DFT results

With PET-OMat-S (machine-learned potential), we obtain for In6AlN7 (I4/mmm) a volume per atom of 12.5 Å³ per atom. Calculations on intermetallic Fe$_2$Mn$_3$Pt (P$\bar{3}$m1, #164) (under biaxial strain of -1.2% in the (0001) plane) with revTPSS yield a magnetization M of 1.84 μB/atom. With WC, we obtain for Rh$_4$Cu$_2$In$_2$BC (I4/mmm, #139) a mean density of states in a window of roughly ±0.2 eV centred on E$_F$ of 0.346 states/eV per atom. With r²SCAN, we obtain for In$_2$Al$_3$As$_3$Sb$_2$ (Imm2, #44) an effective mass of electrons of 0.09 m0. Calculations on intermetallic Ag$_{10}$Au$_2$In$_3$Ga (Pmmm, #47) with MACE-MPA-0 (machine-learned potential) yield a lowest optical phonon frequency at Γ (imaginary shown as negative) of 36.80 cm^-1. Calculations on RePd5 (Cmmm) with HSE yield an enthalpy of formation of 0.06 eV/atom. Calculations on titanium platinum germanide (TiPtGe$_2$) (Pmc2$_1$, #26) (uniaxially strained by +3% along [010]) with optB88-vdW (remark: doubtful: it relaxed to a cell whose proportions differ from the given one's by over 8%) yield a mean density of states in a window of roughly ±0.2 eV centred on E$_F$ of 0.583 states/eV per atom, a strain energy of 3.237 meV/atom and a uniaxial tensile stress (negative in compression) of 2.384 GPa. With GGA-PBEsol, we obtain for cesium potassium thallium chloride (CsK$_2$TlCl$_4$) (P2/m, #10) (under biaxial strain of +0.5% in the (010) plane) an effective mass of electrons of 0.67 m0.